First-principles data

Rh3S8 in R-3; r2SCAN; second-order elastic constant C11: 188 GPa; second-order elastic constant C12: 66.8 GPa; second-order elastic constant C13: 72.5 GPa; second-order elastic constant C33: 169 GPa; second-order elastic constant C44: 81.0 GPa; second-order elastic constant C14: 16.0 GPa